Calculated properties

formula & symmetry & method & result \\
\hline
LuBiO3 & C2/c & HSE06 & theoretical minimum vertical gap between the valence and conduction bands 4.25 eV; theoretical band-gap energy (incl. SOC) 3.88 eV; theoretical spin-orbit-corrected direct band-gap energy 4.01 eV \\
orange HgI2 & P42/nmc & r2SCAN+rVV10 & minimum Hg–I interatomic distance 2.82 Å \\
Nb₅VRh₂ & P-4m2 & r2SCAN & real part of the relative permittivity at 633 nm -5.4; imaginary relative permittivity (2nk) at 633 nm 39 \\
Pd₃AgSb & P2₁/m & r2SCAN & bulk modulus B 134 GPa \\
ordered Cs₁.₅Rb₀.₅MoS₄ & P-3m1 & r2SCAN+rVV10 & minimum Mo–S interatomic distance 2.16 Å; minimum Rb–S interatomic distance 3.13 Å; minimum Cs–S interatomic distance 3.47 Å \\
NbV2Se4S2 & P3m1 & r2SCAN+rVV10 & net spin moment 0.09 Bohr magnetons per atom \\
Zr₅Rh₆In & Immm & r2SCAN & reflection dip wavelength λ_dip 500 nm; minimum reflectance of the dip 41 % \\
Na3UV2S6 & C2/m & r2SCAN & ΔE_f -1.55 eV/atom \\